[HISS] O-site N in amorphous Ga-Zn mixed oxide ([Ga]:[Zn] = 2:1), on a threefold-coordinated O site with Ga (1.82, 1.95 Å) and Zn (1.98 Å) neighbors in the pristine host (remark: a learned potential made the glass; not checked against measurements, and a related check on crystals missed; a single hole may be bound too weakly; one site in one model): transition level below conduction band (+1/0) = 1.59 eV, transition level below conduction band (0/-1) = 1.13 eV, transition level above valence band (+1/0) = 2.53 eV, transition level above valence band (0/-1) = 2.99 eV
[DD-PBE0] F_O defect in amorphous InGaZnO4, on a threefold-coordinated O site with Ga (1.89, 1.89 Å) and In (2.20 Å) neighbors in the pristine host (remark: a learned potential made the glass; not checked against measurements; one site in one model; one of its charges may have a lower form; includes a lasting rearrangement of the glass): transition level below conduction band (+1/-1) = -0.37 eV
[DD-RSH-CAM] HfZrO4 (Cmmm), F on O's site, on the 4g site with 1 Hf + 2 Zr neighbours at a mean 2.10 Å (remark: a lower state may be missing; this method missed its lab check): transition level below conduction band (+1/0) = 0.65 eV
[HSE06 (relaxed in HSE06)] O interstitial in an amorphous In-Ga mixed oxide (In:Ga = 1:5 by moles of metal), site whose q = 0 relaxed structure is a peroxide, cation distances 1.97 Å (Ga) and 2.01 Å (Ga) for one O, 1.95 Å (Ga) and 2.23 Å (In) for the other (remark: a learned potential made the glass; not checked against measurements, and a related check on crystals missed; the RPA puts such levels lower in energy; one site in one model): transition level below conduction band (0/-2) = 1.20 eV
[HSE06 (relaxed in HSE06)] O interstitial in an amorphous Ga-Zn mixed oxide (Ga:Zn = 1:1 by moles of metal), site that relaxes to a peroxide ion in charge state 0, with one O bonded to two Ga at 1.92 and 1.93 Å and the second O to two Zn at 2.04 and 2.13 Å (remark: a learned potential made the glass; not checked against measurements, and a related check on crystals missed; the RPA puts such levels lower in energy; one site in one model; may include the glass's own relaxation; includes a lasting rearrangement of the glass): transition level below conduction band (0/-2) = 1.53 eV
[HSE06 (relaxed in HSE06)] O-site N in amorphous Ga-Zn mixed oxide ([Ga]:[Zn] = 5:1), per-site values, averaged (remark: a learned potential made the glass; not checked against measurements, and a related check on crystals missed): transition level below conduction band (+1/0) = 1.59 eV, transition level below conduction band (0/-1) = 1.57 eV, transition level above valence band (+1/-1) = 1.88 eV, transition level above valence band (+1/0) = 1.87 eV, transition level above valence band (0/-1) = 1.89 eV
[HSE06] molecular O2 trapped interstitially in an amorphous In/Ga/Zn oxide, In:Ga:Zn = 2:1:3, at a site beside a void where it rests at charge 0 as a triplet O2 molecule, with O bonded to Zn at 2.36 Å, Zn at 2.43 Å, and O bonded to Zn at 2.20 Å (remark: a learned potential made the glass; not checked against measurements, and a related check on crystals missed; one site in one model; includes a lasting rearrangement of the glass): transition level below conduction band (-1/-2) = 1.09 eV
[HISS] O-site F dopant in amorphous InGaZnO (In/Ga/Zn = 3/2/1), on the oxygen site formerly bound to gallium at 1.87 Å, zinc at 2.04 and 2.09 Å and indium at 2.10 Å (remark: a learned potential made the glass; not checked against measurements; one site in one model; one of its charges may have a lower form; includes a lasting rearrangement of the glass): transition level below conduction band (+1/-1) = -0.79 eV
[HSE06] tetragonal perovskite TiBaO3, point defect Y_Ba (remark: the perfect host is probably unstable at 0 K; the host's gap is unsure; this method missed its lab check): transition level below conduction band (+1/0) = 0.00 eV
[DD-PBE0] F on O's site in amorphous In-Ga oxide (In:Ga = 1:1), at an O site originally bonded to Ga at 1.83 Å, In at 2.09 Å, In at 2.10 Å (remark: a learned potential made the glass; not checked against measurements; one site in one model; one of its charges may have a lower form; the ion has left its site, so it's more like an interstitial near a neutral vacancy; includes a lasting rearrangement of the glass): transition level below conduction band (+1/-1) = -0.47 eV
[HSE06] F on O's site in amorphous Ga2O3, at an O site originally bonded to Ga at 1.84 Å, Ga at 1.84 Å, Ga at 1.91 Å (remark: a learned potential made the glass; not checked against measurements; one site in one model; one of its charges may have a lower form; may include the glass's own relaxation; the ion has left its site, so it's more like an interstitial near a neutral vacancy; includes a lasting rearrangement of the glass): transition level below conduction band (+1/-1) = 0.04 eV
[DD-PBE0] interstitial O in amorphous In-Ga-Zn oxide (In:Ga:Zn = 4:2:3), at a site where it rests at charge 0 as a peroxide ion, with O bonded to In at 2.14 Å, In at 2.25 Å, In at 2.34 Å, and O bonded to In at 2.15 Å (remark: a learned potential made the glass; not checked against measurements, and a related check on crystals missed; a single hole may be bound too weakly; one site in one model): transition level below conduction band (0/-1) = 0.61 eV, transition level above valence band (0/-1) = 2.45 eV
[HSE06 (relaxed in HSE06)] interstitial O2 in amorphous In-Zn-O (In:Zn = 1:5), at a site beside a void where it rests at charge 0 as a triplet O2 molecule, with O bonded to Zn at 2.33 Å, Zn at 2.38 Å, Zn at 2.41 Å, and O bonded to Zn at 2.23 Å, Zn at 2.45 Å (remark: a learned potential made the glass; not checked against measurements, and a related check on crystals missed; one site in one model): transition level below conduction band (-1/-2) = 0.20 eV
[HSE06 (relaxed in HSE06)] interstitial O in amorphous In-Ga-Zn oxide (In:Ga:Zn = 1:1:2), at a site where it rests at charge 0 as a peroxide ion, with O bonded to Ga at 1.93 Å, Zn at 2.04 Å, and O bonded to Ga at 1.89 Å, Zn at 1.97 Å (remark: a learned potential made the glass; not checked against measurements, and a related check on crystals missed; the RPA puts such levels lower in energy; one site in one model; includes a lasting rearrangement of the glass): transition level below conduction band (0/-2) = 1.39 eV
[HISS] interstitial O2 in amorphous In-Zn-O (In:Zn = 1:1), at a site beside a void where it rests at charge 0 as a triplet O2 molecule, with O bonded to no metal, and O bonded to In at 2.41 Å, In at 2.62 Å (remark: a learned potential made the glass; not checked against measurements, and a related check on crystals missed; one site in one model): transition level below conduction band (0/-2) = 0.84 eV, transition level below conduction band (0/-1) = 1.36 eV, transition level below conduction band (-1/-2) = 0.32 eV
[HISS] O interstitial in an amorphous In-Zn mixed oxide (In:Zn = 2:1 by moles of metal), at a site where it rests at charge 0 as a peroxide ion, with O bonded to In at 2.16 Å, In at 2.36 Å, In at 2.43 Å, In at 2.57 Å, and O bonded to In at 2.20 Å, In at 2.31 Å (remark: a learned potential made the glass; not checked against measurements, and a related check on crystals missed; a single hole may be bound too weakly; one site in one model; includes a lasting rearrangement of the glass; a lower form of another sort isn't counted): transition level below conduction band (0/-1) = 0.48 eV, transition level above valence band (0/-1) = 2.29 eV
[HSE06] V_O in a-Ga-Zn-O (Ga:Zn = 1:5), O coordination 1 Ga + 3 Zn, mean of 7 sites (remark: a learned potential made the glass; not checked against measurements; the RPA puts such levels lower in energy): transition level below conduction band (+2/0, after any downhill hop at each charge) = 0.17 eV
[HSE06] Cl on O's site in amorphous In-Ga-Zn oxide (In:Ga:Zn = 5:1:6), at an O site originally bonded to Ga at 1.87 Å, Zn at 2.02 Å, Zn at 2.10 Å, Zn at 2.14 Å (remark: a learned potential made the glass; not checked against measurements; one site in one model; one of its charges may have a lower form; may include the glass's own relaxation; includes a lasting rearrangement of the glass): transition level below conduction band (+1/-1) = -1.07 eV